compound	system	method	remark	quadrupole coupling C_Q of ¹⁷O [MHz]
amorphous Ga-Zn-O with Ga:Zn = 1:1	O atom (bonded to 2 Ga and 1 Zn; 3.48 Å from the defect) at interstitial H (charge -1; as a hydroxyl; nearest metals Zn at 2.4 Å, Ga at 2.5 Å, Ga at 2.6 Å, Zn at 2.6 Å and Ga at 2.9 Å)	HSE06 on r2SCAN geometries	such values missed their lab check; a learned potential made the glass; metals trap two of the electrons	5.54